{"compound": "Sn2AuZr6", "space_group": "P31m, trigonal", "method": "HSE12s", "density of states N(E) averaged over approximately E_F ± 0.4 eV [states/eV per atom]": 0.730}
{"compound": "CuPt2Hf(100) surface", "space_group": "I4/mmm, tetragonal", "system": "5.9 Å film", "method": "r²SCAN+SOC", "work function φ [eV]": 4.64}